Crystal & System & Theory & Remark & E$_{act}$ vs. separately adsorbed reactants [eV] \\
\hline
the reaction cyclo[CH(O)CHCH2CHCHCH]* + O* → cyclo[CCH(O)CHCH2CHCH]* + OH* on Ir(211) & - & r²SCAN+rVV10//rev-vdW-DF2 & the same calculation in rev-vdW-DF2 missed its lab check & 1.74 \\
the reaction Al(CH3CH(CH2)CH3)3* + Ti(N(CH3)2)2Cl2* → Al(CH3CH(CH2)CH3)3Cl* + Ti(N(CH3)2)2Cl* on Al-terminated Al3Ti(110) & - & optB88-vdW//rev-vdW-DF2 & the same calculation in rev-vdW-DF2 missed its lab check & 0.41 \\
elementary step cyclo[C(C(CH$_2$)(CH$_3$))CHCHC(CH$_3$)(O)CHCH]* + O* -> cyclo[C(C(CH)(CH$_3$))CHCHC(CH$_3$)(O)CHCH]* + OH* on the Ru(10$\bar{1}$1) surface & - & RPBE//rev-vdW-DF2 & - & 1.60 \\
the reaction W((CH3)3CN)2* + O* → W(CH3C(CH2)(CH3)N)((CH3)3CN)* + OH* on W(110) & - & r²SCAN+rVV10//rev-vdW-DF2 & the same calculation in rev-vdW-DF2 missed its lab check & 1.39 \\
*MoF$_6$ + *SiH$_3$ → *MoF$_5$ + *SiH$_3$F on Si-terminated tetragonal-phase MoSi$_2$(112) & - & rev-vdW-DF2 & this method missed its lab check; the saddle is only one stage's, and another may be higher; DFT didn't follow the whole path & 1.61 \\
reaction of adsorbed cyclo[CCH(O)CHCHCHCH] with adsorbed O to adsorbed cyclo[CCCH(O)CHCHCH] and OH on Rh(211) & - & RPBE//rev-vdW-DF2 & - & 1.08 \\
HI* + O* → OH* + I* step on the Al/Sc-terminated (111) facet of Al$_3$Sc & - & RPBE//rev-vdW-DF2 & - & 0.21 \\
*AlH(CH$_3$)$_2$I + *TaI$_4$ → *Al(CH$_3$)$_2$I + *TaHI$_4$ on Al-terminated Al$_3$Ta(110) & - & r²SCAN+rVV10//rev-vdW-DF2 & the same calculation in rev-vdW-DF2 missed its lab check; close to its periodic image, so may depend on the cell's size; only an estimate, as no saddle converged; further bonds break past the saddle & 1.37 \\
conversion of adsorbed RhH(PF$_3$)$_2$ and adsorbed hydrogen into adsorbed Rh(PF$_3$)$_2$ and adsorbed H$_2$ on Al/Rh-terminated RhAl(110) & - & rev-vdW-DF2 & this method missed its lab check; a much lower path may exist; only an estimate, as no saddle converged & 1.64 \\
surface step CH$_2$C(C)CH$_2$* + O* → CH$_2$C(C)CH* + OH* on the (111) face of molybdenum & - & optB88-vdW//rev-vdW-DF2 & the same calculation in rev-vdW-DF2 missed its lab check & 0.94 \\
surface step NH$_3$* + O* → NH$_2$* + OH* on the (111) face of copper & - & rev-vdW-DF2 & this method missed its lab check; a lower minimum lies just before the saddle & 0.52 \\
the reaction Ti(CH3)Cl3* + SiCl3* → Ti(CH3)Cl2* + SiCl4* on Si-terminated C54-TiSi2(111) & - & r²SCAN+rVV10//rev-vdW-DF2 & the same calculation in rev-vdW-DF2 missed its lab check; only an estimate, as no saddle converged & 1.39 \\
conversion of adsorbed Ti(CH$_3$)(NH$_2$)Cl$_3$ and adsorbed hydrogen into adsorbed Ti(NH$_2$)Cl$_3$ and adsorbed CH$_4$ on N/Ti-terminated TiN(100) & - & rev-vdW-DF2 & this method missed its lab check & 1.14 \\
reaction Mo(N(CH3)2)2(NH2)* + H* → Mo(N(CH3)2)(NH2)* + HN(CH3)2* on Mo/N-terminated β-Mo2N(001) & - & r²SCAN+rVV10//rev-vdW-DF2 & the same calculation in rev-vdW-DF2 missed its lab check; the saddle is only one stage's, and another may be higher; DFT didn't follow the whole path & 1.66 \\
reaction Co(Me-amd)* + H* → Co* + HMe-amd* on Co/Si-terminated CoSi(100) & HMe-amd: N,N'-dimethylacetamidine, Me-amd: N,N'-dimethylacetamidinate & optB88-vdW//rev-vdW-DF2 & the same calculation in rev-vdW-DF2 missed its lab check; the saddle is only one stage's, and another may be higher; DFT didn't follow the whole path & 1.72 \\
reaction NbF$_5$* + H* → NbF$_4$* + HF* on Si-terminated NbSi$_2$(10$\bar{1}$2) & - & rev-vdW-DF2 & this method missed its lab check; the saddle is only one stage's, and another may be higher; the barrier may be too low, as DFT didn't follow the whole path; DFT didn't follow the whole path & 1.79 \\
the reaction CH3C(CH2)NC* + O* → CH3C(CH)NC* + OH* on Ni(111) & - & r²SCAN+rVV10//rev-vdW-DF2 & the same calculation in rev-vdW-DF2 missed its lab check & 1.14 \\